Simulation summary

Formula	Space group	Case	Theory	Result
Cs₃InO₆	R32, rhombohedral	-	r2SCAN	cell volume per atom 22.8 Å3/atom
CuKSSe₃TiZn	Ama2, orthorhombic	-	HSE06	calculated smallest valence-to-conduction band separation at the same k-point 2.46 eV
intermetallic Pr₃Tm₂Ru₂	C2/c, monoclinic	(100) slab	r2SCAN	surface energy 1.00 J/m^2
Cs₃Hf₁₂N₁₆ (cesium hafnium nitride)	P321, trigonal	-	r2SCAN+rVV10	cell volume per atom 14.7 Å3/atom
In₂SSe	P3m1, trigonal	-	r2SCAN+rVV10	heat of formation -0.52 eV/atom
SrPa₂O₆ (strontium protactinium oxide)	I4/mmm, tetragonal	-	r2SCAN	magnetization M 0.00 μ_B/atom
intermetallic Ca₃Cu₂Ga₉	Immm, orthorhombic	H interstitial	r2SCAN	single-atom hydrogen binding energy in the host -0.32 eV; relaxation volume Ω_rel of an interstitial hydrogen atom 4.3 Å^3; ΔM_tot of the cell on adding one H atom 0.00 μ_B
Sr₃GaSb₃ (strontium gallium antimonide)	P2₁/c, monoclinic	(100) slab	the study of adsorption in HSE06 (starting from r2SCAN+rVV10's structures)	E_ads(O) from HSE06 -0.13 eV; E_ads(S) from HSE06 -1.22 eV; E_ads(O) − E_ads(S) (HSE06) 1.09 eV
intermetallic MgFeIr₂	Fm3̄m, cubic	neutral Ir vacancy	r2SCAN	vacancy-induced change in total magnetic moment -0.42 μ_B
intermetallic Sr₅La₂Pd₁₇	Cmm2, orthorhombic	-	r2SCAN	cell volume per atom 19.8 Å3/atom
RhTi₃Se₆ (rhodium titanium selenide)	P3̄1m, trigonal	-	r2SCAN	magnetization M 0.00 μ_B/atom
Al₃Si₂ (aluminum silicide)	P4₁32, cubic	-	r2SCAN	crystallographic density D_x 3.03 g/cc; cohesion energy 3.76 eV/atom; density of states at the Fermi level 0.367 per eV per atom